Crystal  Case  Functional  Remark  Q_Bader of C (ground state) [e]  Final-state partial charge on C from Bader analysis, including the charge of the core hole [e]  ΔN_Bader of the adsorbate (core-hole state minus ground state, overestimates charge transfer)  max–min spread in initial-state C 1s chemical shifts among like atoms [eV]
clean Mo(110)  C atom (in C10H9ClHf; bonded to H, 2 C and Hf; one of 7 alike) of reacted HfCp2Cl2 (split into C10H9ClHf (on Mo), H (on Mo) and Cl (on Mo)), surface coverage 0.89 nm⁻²  r2SCAN on r2SCAN+rVV10 geometries  other products may be lower  -0.13  -1.30  0.85  0.36